DFT results

crystal & system & theory & remark & result \\
\hline
Ga2O3 in the amorphous state & Ga atom (bonded to 4 O; 3.88 Å from the defect) at interstitial H (charge -1; as H on metal; nearest metals Ga at 1.6 Å, Ga at 2.0 Å, Ga at 2.7 Å, Ga at 2.8 Å and Ga at 3.2 Å) & DFT (r2SCAN) & such values missed their lab check; a learned potential made the glass; usually not the lowest form at this charge & quadrupole coupling C_Q of ⁷¹Ga 16.6 MHz; field-gradient asymmetry η 0.58 \\
a-InGaZnO4 model prepared by cooling at 3 K/ps & Ga atom (bonded to 4 O; 3.54 Å from the defect) at interstitial H (charge -1; as a hydroxyl; nearest metals Ga at 2.4 Å, Ga at 2.5 Å, Zn at 2.5 Å, Ga at 2.6 Å and In at 2.7 Å) & HSE06 on r2SCAN geometries & such values missed their lab check; a learned potential made the glass; metals trap two of the electrons, and in HSE06 such forms are almost never as stable as charge +1; includes a lasting rearrangement of the glass; the sign means little, as η is near 1 & quadrupole coupling C_Q of ⁷¹Ga 10.6 MHz \\